Crystal & Space group & Case & Theory & Remark & Result \\
\hline
copper & Fm-3m & cleavage along a (100) plane doped with Cr at Cu sites, chromium sheet concentration 3.92/nm², equivalent to 1 in every 4 primitive planar cells, neutral supercell, split at an interlayer distance of 1.79 Å & DFT-r2SCAN & not checked against measurements & change in the rigid work of separation per Cr atom (from the pure crystal's) -0.02 eV; peak traction (in rigid separation) 23.1 GPa; relative change in the peak traction (from the pure crystal's) -1.8 % \\
hydroxylated m-HfO2(-111) with 2.3 terminal OH, 2.3 bridging OH and 2.3 H2O per nm² & - & C atom (in C4F5; bonded to 2 C and F; C-C 1.33 to 1.43 Å, C-F 1.36 Å) of reacted hexafluorobutadiene (split into F (on Hf) and C4F5 (on O)), surface coverage 0.76 nm⁻² & r²SCAN+rVV10 & other products may be lower & height above the adsorbate-free surface's top heavy atom 2.9 Å \\
CaF2 (111) & - & reaction CaBr* + F* + HBr(g) → CaBr2* + HF(g) at a top Ca atom (originally bonded to 7 F), 1.52 nm² supercell & r²SCAN+rVV10 & not checked against measurements; a state may be metastable & reaction energy of the ligand's uptake -0.13 eV \\
amorphous ZrO2 on amorphous Al2O3 & - & O atom (bonded to 3 Zr at 2.07 to 2.15 Å; 2.0 Å from the defect's centre; 3.9 Å into the amorphous ZrO2 from the interface) at an O vacancy (charge +2; 5.7 Å into the amorphous ZrO2 from the interface) in a stack & r²SCAN ΔSCF on HSE06 geometries & atoms' shifts narrowly missed their lab check; one small model of the interface; includes a wider rearrangement of the stack & core-level O 1s binding-energy shift (relative to the mean line inside the amorphous ZrO2 without the defect) 0.92 eV \\
interfacial O in the Ru(0001)/β-Si3N4(0001) coincidence-lattice supercell & - & one solute atom per 1.58 nm², with Si3N4 strained 2.6% and 2.6% to fit a 25:3 surface-cell match at 30° rotation & RPBE & the same calculation in r2SCAN missed its lab check; an idealized interface, with no sites tried inside the Si3N4; the fracture surfaces are metastable; includes a transfer of charge that parted faces wouldn't have & Rice-Wang change in the work of separation per solute atom (negative if embrittling) (solute on the Si3N4 fracture surface) 0.66 eV \\
gas-phase dissociation CoCp(PMe3) → CoCp + PMe3 & - & - & B2GP-PLYP-D3(BJ)//ωB97X-D3(BJ) & not checked against measurements & bond dissociation energy at 0 K 2.15 eV \\
bare GaAs(110) & - & etch step NF3(g) → F (on 1 Ga) + NF2 (on 1 As) (NF3 breaking its N-F bond), 1.35 nm² cell & r²SCAN+rVV10 & charges from the smooth valence density & total Bader charge of the atoms that came from the gas (at the transition state) -0.13 e; total Bader charge of the atoms that came from the gas (with the products adsorbed) -1.21 e \\
PtAl & P2_13 & suspended (100)-oriented film, 0.73 nm in thickness,, 6 atomic layers, Al/Pt termination on both surfaces, each cut 0.92 Å above the next Al/Pt layer, ordered Cl adlayer on the top surface at 4.2 atoms/nm², T = 300 K, transport along the lower-conductance in-plane <100> direction & PBEsol on rescaled r²SCAN geometries & not checked against measurements & ballistic conductance per width 3.46 G₀/nm; ballistic conductance per cross-sectional area 0.368 ×10¹⁵ S/m²; ratio to the bulk's ballistic conductance per area 1.76; ratio to the bulk's conductivity (at the same constant relaxation time) 1.69; ratio to the clean film's ballistic conductance (along the same crystal direction) 0.752 \\